DFT results

With r2SCAN0, we obtain for Hg2CdTe3 [Cmc2_1] a computed electronic band gap of 1.39 eV. Calculations on GaNiCaSr [R3m] with SevenNet-l3i5 (machine-learned potential) (remark: without LO-TO splitting) yield a highest Γ-point phonon frequency of 221 cm-1. With r²SCAN, we obtain for Sn2AuInCu2 [P-4m2] a crystal density of 9.327 g cm⁻³, an average nearest-neighbour interatomic distance of 2.690 angstrom, an average nearest-neighbor distance around In (CN = 4) of 2.705 angstrom and an average nearest-neighbor distance around Au (CN = 4) of 2.683 angstrom. With revTPSS, we obtain for BaFe2C2 [I4/mmm] (+3% biaxial strain in the (001) plane, other dimensions held) a DOS near EF (about ±0.2 eV) of 0.536 states/eV per atom.